Computed values

A Ti_Zr center in polar orthorhombic ZrO₂ was studied in hybrid DFT (HSE06), where its emission linewidth at 300 K for hole capture by the -1 charge state equals 0.69 eV.
A Re_W center in MoW₇Se₁₆ (No. 187) (on the crystallographic 3k site with (x, y, z) = (0.83, 0.17, 0.5)) was studied in r2SCAN+rVV10 with HSE06 band edges, where its emission linewidth at 300 K for hole capture by the 0 charge state equals 0.25 eV.
A K_Ba center in Ba₃As₂O₈ (No. 166) (Wyckoff 6c, x = 0, y = 0, z = 0.21) was studied in r2SCAN with HSE06 band edges (remark: further charges may be stable), where its PL FWHM (300 K, electron capture, initial charge 0) equals 0.81 eV.
An Alᵢ center in B-Ta₂O₅ was studied in hybrid DFT (HSE06), where its emission linewidth at 300 K for hole capture by the +2 charge state equals 0.65 eV.
Within r2SCAN+rVV10 with HSE06 band edges, a N_Se center in AgRbSe₄ (No. 19) (Wyck. 4a, frac. coords. 0.14 0.36 0.82) is found to have an emission linewidth at 300 K for hole capture by the -1 charge state of 0.38 eV.
A V_O center in O1-NiO₂ was studied in r2SCAN+rVV10 with HSE06 band edges, where its emission linewidth at 300 K for hole capture by the -1 charge state equals 0.27 eV.
Within r2SCAN with HSE06 band edges, a Co_Ta center in TaAlO₄ (No. 12) is found to have an emission linewidth at 300 K for hole capture by the -2 charge state of 0.60 eV.
Within r2SCAN with HSE06 band edges, Cl on S's site in sulvanite Cu3VS4 (P-43m) is found to have a PL FWHM (300 K, electron capture, initial charge +1) of 0.19 eV.
Vanadium on the beryllium site in wurtzite BeO was studied in hybrid DFT (HSE06), where its emission linewidth at 300 K for hole capture by the 0 charge state equals 0.86 eV.
A Hᵢ center in Au₂SrO₄ (No. 88) was studied in r2SCAN with HSE06 band edges, where its emission linewidth at 300 K for hole capture by the 0 charge state equals 0.35 eV.
Within r2SCAN with HSE06 band edges, Sc on Y's site in Y3ScO6 (Ia-3) is found to have a PL FWHM (300 K, electron capture, initial charge +1) of 0.66 eV.
Within r2SCAN+rVV10 with HSE06 band edges, a Zr_La center in LaTlGeSe₄ (No. 61) is found to have an emission linewidth at 300 K for hole capture by the 0 charge state of 0.25 eV.
Within r2SCAN with HSE06 band edges, Mg on Ga's site in RbGaCr2O8 (C2/m) (remark: further charges may be stable) is found to have a PL FWHM (300 K, electron capture, initial charge 0) of 0.53 eV.
A Ni_Nb center in stibiocolumbite (NbSbO₄) was studied in r2SCAN with HSE06 band edges (remark: further charges may be stable), where its PL FWHM (300 K, electron capture, initial charge -2) equals 0.47 eV.
Al on Zr's site in Sr4Zr3TiO12 (P-1) (site 1b at 0 0 0.5) was studied in r2SCAN with HSE06 band edges (remark: further charges may be stable), where its PL FWHM (300 K, electron capture, initial charge 0) equals 0.69 eV.
In on Sn's site in Ba5SnTe6 (C2/m) was studied in r2SCAN+rVV10 with HSE06 band edges, where its PL FWHM (300 K, electron capture, initial charge 0) equals 0.35 eV.
A Br_Se center in As₂Se₃ (No. 2) (2i site at (0.32, 0.78, 0.89)) was studied in r2SCAN+rVV10 with HSE06 band edges, where its PL FWHM (300 K, electron capture, initial charge +1) equals 0.40 eV.
Within r2SCAN with HSE06 band edges, Pr at the Cu position in ordered Cu₃Ta₀.₅Nb₀.₅Se₄ (F4̄3m) (remark: further charges may be stable) is found to have a PL FWHM (300 K, electron capture, initial charge +2) of 0.23 eV.
Within r2SCAN+rVV10 with HSE06 band edges, a Scᵢ center in Sc₂BaTe₄ (No. 62) (remark: further charges may be stable) is found to have a PL FWHM (300 K, electron capture, initial charge +3) of 0.26 eV.
A Mo_V center in columbite-type V₂MgO₆ (No. 60) was studied in r2SCAN with HSE06 band edges (remark: further charges may be stable), where its emission linewidth at 300 K for hole capture by the 0 charge state equals 0.65 eV.
Within r2SCAN+rVV10 with HSE06 band edges, a Ge_As center in orthorhombic SiAs₂ (Wyckoff site 4h, x = 0.1, y = 0.61, z = 0.5) is found to have a PL FWHM (300 K, electron capture, initial charge 0) of 0.28 eV.
A K_La center in LaKTe₂ (No. 166) was studied in r2SCAN+rVV10 with HSE06 band edges (remark: further charges may be stable), where its PL FWHM (300 K, electron capture, initial charge -1) equals 0.32 eV.
Within r2SCAN with HSE06 band edges, a N_O center in Ga₃Sr₃SbSi₂O₁₄ (No. 150) (6g site at (0.09, 0.22, 0.77)) is found to have a PL FWHM (300 K, electron capture, initial charge 0) of 0.73 eV.
Within r2SCAN with HSE06 band edges, C on N's site in 4H-AlN (P63mc) (site 2a at 0 0 0.31) is found to have a PL FWHM (300 K, electron capture, initial charge 0) of 0.62 eV.